Calculated properties

optPBE-vdW gives Ni₂BiSbAs₂ (P2₁, No. 4) (with the lattice vectors of Pt₂BiSbAs₂) a density of states within about 0.4 eV of the Fermi level of 0.587 states/eV per atom.
BEEF-vdW predicts that Hf₃PtS₄Te₄ (R3m, No. 160) (with the lattice vectors of Re₃PtS₄Te₄) has a density of states within about 0.4 eV of the Fermi level of 0.244 states/eV per atom.
DFT-PBEsol gives Pt₄CoCu₃O₈ (R3̄m, No. 166) a density of states within about 0.4 eV of the Fermi level of 0.790 states/eV per atom, a spin polarisation near the Fermi level of -3.77 % and a largest spin moment on one atom of 0.164 μB.
DFT (LDA) predicts that Mn6InGa3Al2 (Cm) has a density of states within about 0.4 eV of the Fermi level of 0.607 states/eV per atom, a spin polarisation near the Fermi level of -32.44 % and a largest spin moment on one atom of 2.331 μB.
DFT-r2SCAN gives Ta₃Sc₂S₆ (R32, No. 155) a density of states within about 0.4 eV of the Fermi level of 0.608 states/eV per atom.
DFT-PBEsol predicts that W₃Ti₂Si₂C₇ (R3m, No. 160) (under 6 GPa) (remark: doubtful: the average over energy may be far from the value at the Fermi level itself, and can even change the other way) has a density of states within about 0.4 eV of the Fermi level of 0.394 states/eV per atom.
WC predicts that TiV2NbO8 (P2/m) (at 7.5 GPa) has a density of states within about 0.4 eV of the Fermi level of 0.494 states/eV per atom, a spin polarisation near the Fermi level of 89.71 % and a largest spin moment on one atom of 1.027 μB.
MS-PBEl gives Ta₆AlGa (P4̄m2, No. 115) a density of states within about 0.4 eV of the Fermi level of 1.129 states/eV per atom.